Computed values

| formula | symmetry | case | method | remark | result |
|---|---|---|---|---|---|
| C₅Si₇ | #8 | - | RPBE | - | theoretical band gap 0.00 eV |
| Zn2SnGeO6 | R3 | +3% biaxial strain in the (10-10) plane, other dimensions held | DFT-PBE | doubtful | energy relative to the unstrained cell 22.27 meV/atom |